r2SCAN+rVV10 run on InTe₂ in P-3m1 finished: magnetic moment per atom = 0.00 Bohr magnetons per atom
DD-r2SCANH with spin-orbit coupling run on BiF₃ in R-3 finished: calculated energy gap = 8.30 eV
PBE run on TiCuSi in P4/nmm finished: volumetric mass density = 5.52 g/cm^3, cohesive energy = 4.99 eV atom⁻¹, density of states at the Fermi level = 0.46 per eV per atom
r2SCANh run on Cu₂In₂SiS₆ in Cc finished: calculated E_g^dir = 1.54 eV, volumetric mass density = 4.19 g/cm^3, energy above the convex hull of competing phases = 44 meV per atom; vs measured: Cu2In2SiS6 (monoclinic): density 4.2342 g/cm³ (X-ray density)
r2SCAN+U+rVV10 run on CsW₂Mo₂Cl₁₃ in C2 finished: calculated energy gap = 3.16 eV
r2SCAN run on Ni₄CuAl₃ in R-3m finished: volumetric mass density = 6.85 g/cm^3, energy above the convex hull of competing phases = 8 meV per atom, cohesive energy = 4.68 eV atom⁻¹, density of states at the Fermi level = 0.47 per eV per atom
HSE06 run on hexagonal CsVCl₃ finished: formation enthalpy = -2.05 eV atom⁻¹
PBE run on Fe2O2(CO3) in Amm2 finished: formation enthalpy = -1.20 eV atom⁻¹